Simulation summary

| Compound | Case | Functional | Result |
|---|---|---|---|
| AlAs | Pd on the Al site | DFT-HSE06 | distance between Pd and its nearest neighbor As in the -2 charge state 2.44 angstrom; off-centre displacement of the Pd atom at charge -2 0.05 angstrom |
| GaAs | Pd on the Ga site | DFT-HSE06 | distance between Pd and its nearest neighbor As in the +1 charge state 2.39 angstrom; off-centre displacement of the Pd atom at charge +1 0.21 angstrom; distance between Pd and its nearest neighbor As in the 0 charge state 2.42 angstrom; off-centre displacement of the Pd atom at charge 0 0.10 angstrom; distance between Pd and its nearest neighbor As in the -1 charge state 2.39 angstrom; off-centre displacement of the Pd atom at charge -1 0.01 angstrom |